First-principles data

According to r²SCAN, MgAl2SiN4 (space group I-42m) has a net magnetic moment μ of 0.0 μ_B/atom.